First-principles data

Compound  Symmetry  Case  Functional  Remark  Result
AuClS  P-1  -  r2SCAN+D3(BJ)  -  length of lattice vector a 5.262 Å; unit cell dimension b 5.430 Å; c lattice constant 5.718 Å; ρ_calc 6.175 g/cm3; average nearest-neighbor distance 2.239 Å
Mg-Y-Cu-Ni compound Mg3Y6Cu2Ni  Cmmm  (010) biaxial strain, ε = -0.5%  PET-OMat-S (machine-learned potential)  -  min. optical phonon freq. at Γ (imag. as negative) 67.50 1/cm
zirconium nitride (Zr2N)  I4_1/amd  -  HSEsol  without LO-TO splitting  ω_max(Γ) 559 1/cm
Ca-Mg-Ag-Au compound Ca3Mg3Ag2Au4  Cm  -  PET-OMat-S (machine-learned potential)  -  arithmetic mean of the Voigt and Reuss shear moduli 18.86 GPa; modulus of elasticity (Hill average) 48.84 GPa; maximum zone-centre vibrational frequency of the computational cell 243.2 1/cm; excess enthalpy over a mechanical mixture of R-3m CaMgAu2 and R-3m CaMgAg2 -10.03 meV atom⁻¹; ν_VRH 0.295; v_L (polycrystal) 2.967 km/s
Y-Co-In compound Y2Co2In  Immm  -  PBEsol  -  K_0 98 GPa
AsO4Rb2Tl  Imm2  -  mBEEF  -  formation energy -1.70 eV per atom
MgCd2Se3  P63mc  -  HSE06  -  calculated direct band gap 2.045 eV
SeS2  P1  -  SCAN+rVV10  -  calculated direct band gap 2.286 eV